Computed values

Calculations on Au on C's site in 3C-SiC (F-43m) (charge +3) with PBEsol (partly with r2SCAN force constants) + T-matrix (remark: not checked against measurements; the defect's scattering is probably a little low; a weak resonance can come from the cell's size; from a small supercell, whose images affect the defect strongly) yield a phonon frequency at the scattering resonance of 2.3 THz.